Computed values

Task: estimate the MACE-MPA-0 (machine-learned potential) result for NiPdGeSi (Pm) (remark: without LO-TO splitting).
Answer: highest Γ-point phonon frequency 349 1/cm

Q: What does DFT (LDA) give for WMoCu3Al3 (Pmm2) (-0.8% uniaxial strain along [100])?
A: The density of states within about 0.2 eV of the Fermi energy is 0.522 states/eV per atom.

Task: estimate the rVV10 result for RhNi (R-3m).
Answer: density of states within about 0.2 eV of the Fermi energy 1.685 states/eV per atom, average Fermi velocity 3.145 10⁵ m/s, degree of spin polarisation around E<sub>F</sub> -26.36 % and maximum local spin moment 0.776 μ_B

Task: estimate the DFT-PBE result for Cs<sub>2</sub>FI (R-3m) (at 4.5 GPa).
Answer: lowest q = 0 optical phonon frequency ν<sub>opt</sub> (minus sign if imaginary) 61.67 1/cm and direction-averaged optical dielectric constant 3.126